Relaxed structures from a DFT study of In on P's site at the In core of the 30° Shockley partial in InP (F-43m)

They can include metastable forms and reference structures, such as a clean host or a free molecule. Learned potentials proposed many of the starting structures, and made any amorphous part.

The defect in the dipole's cell (In289P287, charge -1, net moment 1 μB), relaxed in r2SCAN:
576
Lattice="22.3452 -20.4671 0.9988 21.172 20.4671 -0.9253 0 0 16.707" pbc="T T T"
P 13.01 9.779 -0.408
P 27.513 9.775 -0.251
In 15.442 10.616 -0.274
In 29.907 10.644 -0.334
P 15.475 13.168 -0.252
P 17.9 6.381 -0.229
P 25.145 6.37 -0.188
In 20.317 7.227 -0.19
In 27.552 7.218 -0.242
P 20.286 9.781 -0.211
In 22.698 10.629 -0.203
P 22.697 13.185 -0.169
In 25.102 14.034 -0.2
In 17.885 14.054 -0.183
In 25.221 3.814 -0.121
P 17.953 16.613 -0.107
P 25.129 16.59 -0.121
In 20.378 17.471 -0.07
In 15.863 0.44 0.034
In 22.94 0.411 0.029
P 13.525 -0.48 0.138
In 27.987 -2.99 0.237
In 13.547 -3.035 0.292
P 32.978 -3.734 0.357
In 11.174 -6.566 0.486
In 32.954 -6.316 0.467
P 11.225 -4.05 0.493
P 8.735 -7.281 0.622
In 6.344 -3.006 0.736
In 35.439 -2.908 0.785
P 6.4 -0.443 0.872
In 4.065 0.468 0.988
P 42.978 -0.44 1.092
In 40.574 0.417 1.129
P 4.414 3.004 1.241
P 35.624 -0.385 1.331
In 6.863 3.834 1.301
P 6.926 6.39 1.418
P 9.981 -0.639 1.628
In 35.922 3.936 1.562
P 35.962 6.48 1.58
In 9.364 7.208 1.614
P 11.897 2.919 1.716
P 33.524 3.139 1.72
In 31.139 7.308 1.737
P 31.125 9.851 1.746
In 11.8 10.678 1.657
In 14.307 3.823 1.843
P 14.25 6.377 1.762
P 28.76 6.391 1.846
P 16.663 9.772 1.822
In 26.312 10.624 1.845
In 28.825 3.829 1.919
P 21.529 6.374 1.905
In 16.676 7.219 1.852
In 23.94 7.22 1.9
P 23.905 9.777 1.883
In 19.076 10.636 1.876
P 19.093 13.194 1.907
P 26.304 13.181 1.874
In 21.505 14.046 1.93
P 31.263 -0.444 2.011
P 19.19 2.969 1.954
P 26.425 2.969 1.976
In 21.602 3.819 1.976
P 21.565 16.603 2.014
In 23.974 17.469 1.993
P 24.159 -0.445 2.124
In 12.249 0.409 2.141
In 19.352 0.422 2.136
In 26.555 0.414 2.107
In 21.941 -16.62 2.246
P 16.95 -0.429 2.184
P 19.54 -17.484 2.297
P 22.01 -14.059 2.333
In 24.424 -13.211 2.339
In 21.993 -6.393 2.339
P 21.924 -3.839 2.263
In 17.101 -2.981 2.298
In 24.338 -2.996 2.273
In 17.203 -13.184 2.402
P 24.447 -10.651 2.37
P 17.201 -10.628 2.429
In 19.609 -9.79 2.376
In 26.868 -9.806 2.414
P 19.581 -7.235 2.358
P 26.857 -7.248 2.382
In 14.75 -6.402 2.448
P 14.707 -3.846 2.407
P 29.233 -3.838 2.354
In 31.657 -2.948 2.384
In 33.517 0.663 2.358
In 29.282 -6.395 2.455
In 9.96 -3.102 2.476
P 31.732 -10.685 2.557
In 12.374 -9.815 2.57
P 12.354 -7.263 2.611
P 34.167 -7.215 2.588
In 7.53 -6.437 2.718
In 36.606 -6.392 2.807
P 7.559 -3.886 2.773
In 7.835 0.431 2.798
P 36.66 -3.834 2.878
In 39.106 -3.001 2.998
P 2.988 -0.439 3.096
In 0.597 0.435 3.149
P 39.386 -0.451 3.217
In 36.991 0.37 3.364
P 8.142 2.931 3.372
P 37.105 2.964 3.587
In 10.597 3.726 3.741
P 10.59 6.309 3.724
In 34.766 7.291 3.685
In 32.388 3.984 3.843
P 32.343 6.517 3.819
In 13.006 7.214 3.829
P 13.01 9.785 3.765
In 29.922 10.663 3.848
P 17.897 6.36 3.948
In 27.558 7.235 3.937
P 27.522 9.792 3.928
In 15.436 10.636 3.892
P 15.459 13.196 3.91
P 15.531 2.965 3.968
P 30.041 2.967 3.99
In 17.959 3.808 4.027
P 25.152 6.379 3.99
In 20.311 7.221 3.987
P 20.29 9.778 3.964
In 22.702 10.632 3.974
P 22.717 13.191 4.006
In 17.882 14.046 3.998
In 25.124 14.051 3.976
In 30.133 0.386 4.147
P 22.819 2.97 4.074
In 25.224 3.822 4.058
P 17.947 16.602 4.094
P 25.191 16.612 4.053
In 20.366 17.465 4.113
P 27.737 -0.452 4.218
P 20.583 -0.439 4.214
In 15.662 0.422 4.234
In 22.977 0.419 4.207
P 23.141 -17.473 4.331
In 25.557 -16.612 4.336
In 20.718 -2.99 4.346
In 18.323 -16.629 4.392
P 25.634 -14.054 4.431
In 20.798 -13.209 4.427
P 23.208 -7.243 4.434
In 18.375 -6.393 4.449
P 18.315 -3.839 4.379
P 25.564 -3.847 4.377
In 27.988 -2.997 4.42
P 13.223 -0.437 4.367
P 18.391 -14.062 4.474
In 28.057 -13.208 4.498
P 20.813 -10.647 4.461
P 28.095 -10.646 4.514
In 16 -9.794 4.529
In 23.228 -9.801 4.454
P 15.972 -7.242 4.52
In 25.629 -6.402 4.459
P 32.99 -3.729 4.533
In 13.474 -2.987 4.474
P 13.596 -10.635 4.633
In 30.524 -9.794 4.625
P 30.536 -7.223 4.563
In 32.959 -6.311 4.649
In 11.11 -6.356 4.672
P 11.055 -3.764 4.687
P 8.728 -7.251 4.802
In 6.433 -2.999 4.903
In 35.468 -2.973 4.985
P 6.758 -0.442 4.991
In 4.316 0.427 5.123
In 33.604 0.654 5.155
P 42.898 -0.442 5.278
In 40.504 0.426 5.351
P 4.456 2.982 5.405
P 35.85 -0.481 5.475
In 6.89 3.818 5.458
P 6.939 6.379 5.58
In 35.964 3.901 5.692
P 35.977 6.454 5.749
In 9.369 7.206 5.782
In 11.8 10.674 5.833
P 11.844 2.883 5.921
P 33.578 3.104 5.899
P 14.235 6.352 5.939
In 31.144 7.287 5.93
P 31.126 9.836 5.925
In 14.276 3.79 6.029
P 28.759 6.385 6.019
In 16.664 7.203 6.018
P 16.658 9.758 5.978
In 19.073 10.625 6.049
In 26.307 10.623 6.022
P 19.193 2.97 6.13
P 26.43 2.967 6.149
In 21.604 3.822 6.15
In 28.832 3.822 6.064
P 21.527 6.376 6.082
In 23.938 7.222 6.075
P 23.9 9.777 6.062
P 19.097 13.182 6.078
P 26.296 13.177 6.059
In 21.509 14.043 6.098
P 31.484 -0.383 6.219
P 21.576 16.6 6.181
In 23.983 17.475 6.15
P 16.966 -0.438 6.281
P 24.166 -0.443 6.314
In 19.361 0.422 6.271
In 26.566 0.413 6.304
In 21.928 -16.615 6.423
P 21.924 -3.839 6.447
In 24.337 -2.995 6.45
P 19.522 -17.479 6.47
P 22.004 -14.055 6.51
In 24.417 -13.2 6.516
P 24.448 -10.641 6.545
P 19.58 -7.235 6.541
In 21.992 -6.394 6.518
P 14.707 -3.855 6.534
P 29.263 -3.817 6.528
In 17.099 -2.989 6.454
In 17.208 -13.187 6.576
P 17.202 -10.631 6.612
In 19.61 -9.792 6.555
In 26.871 -9.797 6.593
P 26.867 -7.237 6.558
In 14.754 -6.41 6.606
In 29.294 -6.379 6.632
In 31.694 -2.913 6.572
In 12.103 0.4 6.561
P 31.732 -10.688 6.731
In 12.366 -9.812 6.71
P 12.353 -7.265 6.701
P 34.164 -7.221 6.768
In 7.521 -6.446 6.909
In 9.924 -3.099 6.916
In 36.603 -6.408 7
P 7.525 -3.9 6.998
P 36.654 -3.854 7.089
In 39.087 -2.986 7.189
P 3.039 -0.432 7.173
In 0.648 0.436 7.248
In 7.686 0.446 7.228
P 39.321 -0.432 7.438
In 36.919 0.467 7.575
P 8.094 2.963 7.575
P 9.936 -0.628 7.742
P 37.111 3.022 7.772
In 34.759 7.293 7.846
In 10.563 3.739 7.938
P 10.577 6.315 7.902
P 13.009 9.773 7.937
In 32.4 3.871 8.016
P 32.361 6.438 7.987
In 12.999 7.206 8.004
In 29.904 10.646 8.018
P 15.558 2.973 8.141
P 17.898 6.382 8.124
In 27.548 7.219 8.109
P 20.283 9.782 8.145
P 27.51 9.776 8.102
In 15.444 10.6 8.059
P 15.481 13.148 8.065
P 22.812 2.966 8.249
P 30.021 2.988 8.163
In 17.971 3.833 8.198
In 25.22 3.817 8.228
P 25.142 6.373 8.165
In 20.314 7.228 8.164
In 22.695 10.631 8.153
P 22.695 13.186 8.189
In 17.889 14.042 8.167
In 25.099 14.037 8.156
P 25.127 16.592 8.237
In 30.249 0.439 8.292
P 17.959 16.598 8.261
In 20.382 17.466 8.285
P 20.534 -0.436 8.393
P 27.828 -0.432 8.374
In 15.86 0.441 8.387
In 22.938 0.412 8.378
P 23.153 -17.473 8.49
In 25.569 -16.614 8.492
P 25.572 -3.839 8.548
In 20.701 -2.987 8.522
P 13.523 -0.48 8.491
In 18.342 -16.618 8.58
P 25.638 -14.057 8.595
In 20.802 -13.204 8.608
P 20.818 -10.644 8.638
In 23.231 -9.798 8.632
P 23.213 -7.241 8.608
In 18.361 -6.389 8.626
In 25.632 -6.396 8.632
P 18.293 -3.832 8.557
In 13.546 -3.034 8.646
In 27.993 -2.983 8.583
P 18.396 -14.053 8.653
In 28.064 -13.223 8.664
P 28.093 -10.659 8.687
In 15.983 -9.791 8.705
P 15.952 -7.234 8.699
P 30.529 -7.234 8.74
P 32.979 -3.748 8.718
P 13.57 -10.617 8.802
In 30.52 -9.806 8.801
In 11.172 -6.564 8.842
In 32.953 -6.326 8.833
P 11.223 -4.048 8.848
P 8.733 -7.279 8.976
In 6.342 -3.004 9.092
In 35.438 -2.932 9.171
P 6.4 -0.442 9.226
In 4.063 0.466 9.344
P 43.027 -0.449 9.418
In 40.642 0.424 9.464
P 35.658 -0.405 9.578
P 4.41 3 9.595
In 6.86 3.827 9.655
P 6.921 6.381 9.771
In 35.948 3.917 9.887
P 35.97 6.467 9.913
P 9.979 -0.637 9.986
In 9.36 7.193 9.966
In 11.794 10.649 10.007
P 11.895 2.918 10.069
P 33.565 3.084 10.11
P 14.247 6.377 10.114
In 31.146 7.295 10.063
P 31.127 9.84 10.088
In 14.305 3.823 10.196
P 28.762 6.389 10.19
In 16.673 7.222 10.204
P 16.655 9.775 10.171
P 23.902 9.779 10.238
In 19.07 10.636 10.231
In 26.309 10.626 10.197
P 26.302 13.182 10.229
P 19.186 2.972 10.307
P 26.426 2.967 10.319
In 21.599 3.821 10.326
In 28.825 3.828 10.254
P 21.525 6.375 10.259
In 23.936 7.222 10.253
P 19.085 13.193 10.267
In 21.497 14.048 10.286
P 31.371 -0.449 10.422
In 26.568 0.411 10.425
P 21.558 16.605 10.377
In 23.967 17.469 10.351
P 16.947 -0.429 10.537
P 24.168 -0.445 10.462
In 12.247 0.409 10.496
In 19.348 0.424 10.487
P 19.551 -17.479 10.643
In 21.948 -16.618 10.594
P 21.926 -3.838 10.614
In 24.341 -2.995 10.621
P 22.012 -14.058 10.685
In 24.424 -13.213 10.69
P 24.442 -10.654 10.722
In 19.611 -9.79 10.727
P 26.846 -7.255 10.733
P 19.582 -7.234 10.709
In 21.994 -6.393 10.69
P 29.212 -3.85 10.699
In 17.101 -2.981 10.651
In 31.636 -2.984 10.744
In 17.206 -13.185 10.752
P 17.202 -10.629 10.779
In 26.862 -9.813 10.765
In 14.75 -6.403 10.801
In 29.27 -6.408 10.807
P 14.707 -3.846 10.76
In 9.96 -3.1 10.832
P 31.723 -10.704 10.91
In 12.373 -9.816 10.925
P 34.157 -7.254 10.941
In 33.665 0.621 10.895
P 12.354 -7.265 10.965
In 36.608 -6.46 11.136
In 7.528 -6.435 11.072
P 7.557 -3.884 11.129
P 36.659 -3.933 11.205
In 7.83 0.427 11.158
In 39.075 -3.008 11.354
P 39.49 -0.471 11.517
P 2.979 -0.439 11.452
In 0.584 0.43 11.51
In 37.118 0.391 11.592
P 8.138 2.927 11.729
P 37.153 2.998 11.901
In 34.777 7.275 12.027
In 10.594 3.721 12.096
P 10.586 6.302 12.079
P 13.006 9.775 12.122
In 32.367 4.002 12.161
P 32.341 6.532 12.155
In 13.003 7.207 12.185
In 29.923 10.66 12.19
P 15.53 2.967 12.322
P 30.025 2.977 12.335
P 17.892 6.368 12.304
P 25.152 6.377 12.339
In 20.309 7.223 12.342
In 27.557 7.235 12.281
P 20.285 9.78 12.321
P 27.523 9.792 12.276
In 15.433 10.629 12.251
In 22.698 10.633 12.329
P 15.449 13.183 12.27
In 25.119 14.051 12.331
P 22.817 2.969 12.422
In 17.957 3.813 12.381
In 25.221 3.82 12.4
P 22.711 13.192 12.362
In 17.865 14.052 12.355
P 25.187 16.613 12.409
P 27.71 -0.46 12.55
In 22.976 0.417 12.545
In 30.089 0.399 12.454
P 17.924 16.609 12.455
In 20.342 17.472 12.47
P 20.582 -0.44 12.561
In 15.663 0.423 12.589
P 23.131 -17.478 12.686
In 18.347 -16.591 12.74
In 25.548 -16.622 12.691
P 18.316 -3.84 12.732
P 25.558 -3.849 12.73
In 20.719 -2.991 12.698
P 13.224 -0.436 12.721
P 25.622 -14.067 12.785
P 18.408 -14.032 12.827
In 20.812 -13.194 12.782
P 20.818 -10.636 12.815
In 23.231 -9.797 12.808
P 23.206 -7.241 12.787
In 18.376 -6.394 12.801
In 25.626 -6.404 12.813
In 13.475 -2.987 12.828
In 27.981 -3.003 12.772
In 28.044 -13.229 12.851
P 28.069 -10.673 12.867
In 16 -9.796 12.88
P 30.481 -7.284 12.917
P 15.973 -7.243 12.872
P 32.875 -3.869 12.871
P 13.599 -10.647 12.98
In 30.495 -9.841 12.98
In 11.111 -6.357 13.026
In 32.901 -6.414 13.003
P 11.057 -3.766 13.041
P 8.729 -7.254 13.151
In 35.324 -3.099 13.234
In 6.429 -3 13.259
P 6.744 -0.442 13.349
In 4.298 0.424 13.486
P 42.877 -0.436 13.641
In 40.47 0.425 13.718
In 35.831 -0.532 13.77
P 4.449 2.978 13.762
In 6.884 3.812 13.814
In 33.444 0.714 13.859
P 6.933 6.372 13.935
In 35.972 3.865 14.025
P 35.976 6.435 14.096
In 9.365 7.197 14.139
In 11.795 10.663 14.192
P 11.844 2.884 14.277
P 33.525 3.21 14.26
P 14.233 6.354 14.297
In 31.139 7.302 14.267
P 16.652 9.767 14.346
P 31.125 9.847 14.272
In 14.277 3.792 14.385
In 28.813 3.833 14.408
P 21.529 6.374 14.434
P 28.757 6.393 14.366
In 16.662 7.21 14.378
In 23.941 7.219 14.427
P 23.902 9.775 14.413
In 19.069 10.63 14.406
In 26.309 10.62 14.373
P 19.088 13.188 14.434
P 26.297 13.174 14.411
P 19.195 2.971 14.481
P 26.417 2.967 14.496
In 21.606 3.82 14.502
In 21.501 14.047 14.453
P 21.567 16.604 14.532
In 23.976 17.476 14.505
P 16.97 -0.438 14.634
P 31.294 -0.411 14.58
In 19.365 0.422 14.623
In 26.535 0.412 14.633
P 24.143 -0.448 14.659
P 19.513 -17.474 14.827
In 21.92 -16.62 14.78
P 21.921 -3.841 14.801
In 17.101 -2.989 14.807
In 24.335 -2.999 14.805
P 22.004 -14.058 14.866
In 17.202 -13.186 14.928
In 24.415 -13.204 14.871
P 24.443 -10.646 14.9
In 19.61 -9.791 14.909
In 26.864 -9.805 14.948
P 19.578 -7.235 14.895
P 26.854 -7.246 14.915
In 21.991 -6.396 14.873
P 14.708 -3.856 14.887
P 29.241 -3.83 14.886
In 31.677 -2.935 14.912
In 12.105 0.401 14.916
P 17.201 -10.629 14.966
In 14.756 -6.41 14.958
In 29.279 -6.391 14.987
P 31.727 -10.7 15.086
In 12.373 -9.82 15.06
P 12.357 -7.271 15.053
P 34.16 -7.239 15.123
In 7.523 -6.45 15.26
P 7.526 -3.904 15.35
In 9.925 -3.101 15.269
In 36.604 -6.411 15.372
P 36.621 -3.869 15.414
In 39.037 -2.97 15.539
P 3.013 -0.429 15.538
In 0.614 0.433 15.621
In 7.684 0.445 15.582
P 39.26 -0.409 15.807
P 8.094 2.963 15.93
In 36.851 0.597 16.015
P 9.936 -0.629 16.093
P 37.115 3.119 16.169
In 34.767 7.285 16.195
In 10.563 3.741 16.294
P 10.578 6.317 16.26
P 32.344 6.503 16.347
In 32.346 3.958 16.366
In 13 7.212 16.363
P 15.56 2.972 16.495
P 29.992 3.008 16.513
In 30.108 0.456 16.634
P 22.814 2.965 16.604
In 17.975 3.832 16.552
P 20.535 -0.436 16.748
P 27.732 -0.445 16.73
In 25.563 -16.616 16.848
P 23.144 -17.476 16.851
In 18.356 -16.588 16.941
P 18.293 -3.832 16.912
P 25.566 -3.843 16.907
In 20.701 -2.987 16.877
P 25.636 -14.058 16.951
P 18.403 -14.03 17.008
In 20.809 -13.193 16.961
In 28.063 -13.223 17.018
P 28.093 -10.658 17.042
P 20.821 -10.636 16.993
In 23.233 -9.796 16.988
P 23.211 -7.24 16.965
In 18.362 -6.389 16.981
In 25.629 -6.398 16.991
In 15.984 -9.79 17.059
P 15.953 -7.233 17.054
P 30.531 -7.23 17.093
P 13.574 -10.621 17.156
In 30.521 -9.802 17.153
